[r2SCAN meta-GGA] tetragonal Y-Ru-Ga compound Y5Ru4Ga (#123), neutral Va_Y center (13-fold site), 40-atom cell, chemical potentials of the pure elements: formation energy = 3.38 eV
[r2SCAN meta-GGA] rhombohedral Sn3GeSi2N8 (#160), neutral Va_N center (next to 1 Ge), 28-atom cell, chemical potentials of the pure elements: formation energy = 2.06 eV
[r2SCAN meta-GGA] YFe2BSi (I4mm), neutral Si-on-B antisite, 25-atom cell, from the pure elements: formation energy = -0.46 eV
[r2SCAN meta-GGA] Ba2TiRuO6 (P4/mmm), neutral O vacancy (next to 2 Ru), 40-atom cell, from the pure elements: formation energy = 3.88 eV
[GGA-PBEsol] monoclinic cadmium mercury zinc telluride (Cd2HgZn2Te5) (#8), neutral Va_Zn center (site 1 of 2), 30-atom cell, chemical potentials of the pure elements (remark: doubtful: it relaxed to a cell whose proportions differ from the given one's by over 8%): formation energy = 1.98 eV
[r2SCAN meta-GGA] Ti3Hf2C2N3 (R-3m), neutral C vacancy, 40-atom cell, from the pure elements: formation energy = 1.68 eV
[r2SCAN meta-GGA] rhombohedral Ta-Nb-W-Mo compound TaNb3W3Mo (#160), neutral Va_Nb center (next to 3 Mo, 6 Nb, 1 Ta and 4 W), 32-atom cell, chemical potentials of the pure elements: formation energy = 3.93 eV
[vdW-DF2] rhombohedral Sc-Rh-Cu compound Sc3Rh4Cu (#166), neutral Rh_Sc center (8-fold site), 32-atom cell, chemical potentials of the pure elements (remark: doubtful: it includes the strain energy of another functional's geometry): formation energy = 2.72 eV